DFT results

| compound | space group | system | experiment | functional | result |
|---|---|---|---|---|---|
| gamma-Fe2WO6 | - | - | - | r2SCAN | largest atomic moment 3.81 μB; magnetisation 0.00 T; lead of parallel spins over the best other order -157 meV per magnetic atom |
| KGdCuI5 | C2/c, No. 15 | - | - | r2SCAN | density 4.45 g/cm³; energy above competing phases 39 meV/atom; cohesive energy 3.13 eV/atom |
| Mg3Bi2 | Ia-3, No. 206 | spin-unpolarized | Mg3Bi2 (P-3m1): formation enthalpy -36.5 kcal/mol | r2SCAN | formation energy -0.33 eV/atom |
| Bi2Zr5S13 | R-3m | - | - | r2SCAN+rVV10 | magnetic moment 0.00 μB/atom |